DFT results

- wurtzite boron nitride, pressure: 5 GPa: DFT (PBEsol) hole eff. mass (directional harmonic avg.) 0.695 m0, Voigt–Reuss–Hill shear modulus 397.4 GPa, E_VRH 897.5 GPa, single-crystal elastic constant C11 980.3 GPa, single-crystal elastic constant C12 153.1 GPa [measured: BN (cubic, F-43m) at ambient pressure: shear modulus 409 GPa (isotropic average); BN (hexagonal, P63/mmc) at ambient pressure: Young's modulus 85.495 GPa (ceramic, 298 K, hot-pressed, parallel to pressing)]
- LaIr3B2 [P6/mmm, hexagonal]: r2SCAN meta-GGA (remark: doubtful) phonon-limited basal-plane resistivity at 300 K 67.31 μΩ cm, electron-phonon interaction constant lambda 1.016, electronic MFP λe (T = 300 K) 5.337 nm
- hexagonal tantalum diboride: DFT (PBEsol) a 3.086 angstrom, length of lattice vector c 3.285 angstrom, ρ 12.42 g/cm^3, average nearest-neighbor distance 1.995 angstrom, min. Ta–1NN distance 2.423 angstrom, longest Ta–X distance (X = first-shell neighbor) 2.423 angstrom [measured: a = 3.08, c = 3.27 Å (AlB2 type), density 12.6 g/cm³ (AlB2 type, X-ray)]
- LaAlSi [P-6m2], on the lattice of SrAlSi: r2SCAN meta-GGA ρλ along the c-axis 40.18 10⁻¹⁶ Ω m²